DFT results

With DFT (r2SCAN), we obtain for an interstitial Fe atom in wurtzite ZnO (P6₃mc, no. 186) (charge +3, 5 unpaired electrons) a nearest-neighbor Fe–Zn distance of 2.60 angstrom and a Fe–Zn stretching force constant for the nearest Zn atom of 4.3 eV/Å².
With DFT (r2SCAN), we obtain for an O atom (bonded to 2 In, 1 Ga and 1 Zn; 3.98 Å from the defect) at interstitial H (charge +1; as a hydroxyl; nearest metals Zn at 2.3 Å, Zn at 2.6 Å, In at 2.7 Å, Ga at 2.7 Å and Zn at 2.7 Å) in amorphous InGaZnO₄ cooled from the melt at 270 K/ps (remark: not checked against measurements; a learned potential made the glass; without the cell's charged background, about 0.2 eV higher per unit of positive charge; with the core hole its sign may differ) an initial-state O 1s core-level shift (CLS) from the mean O binding energy in the defect-free film of -0.11 eV and an O 1s binding energy shift without final-state effects, relative to the same atom in the absence of the defect of 0.01 eV.
Calculations on atomic O on the Al-terminated NiAl(100) surface (1.5 O atoms/nm², most stable site) with rev-vdW-DF2 yield a lowest of the three vibrational frequencies of O (host atoms fixed) of 115 cm⁻¹, a vibrational wavenumber of O in the frozen host (intermediate mode of three) of 533 cm⁻¹ and a largest of the three oxygen vibration frequencies in the rigid-lattice approximation of 542 cm⁻¹.
Calculations on Cd diffusing by the vacancy mechanism in MoP (P-6m2, no. 187) (on Mo's site, paired with a vacancy of Mo) with RPBE on r2SCAN geometries (remark: not checked against measurements; a structure wasn't relaxed in its final electronic state) yield an Eb(solute–vacancy), with Eb > 0 for attraction of 0.32 eV.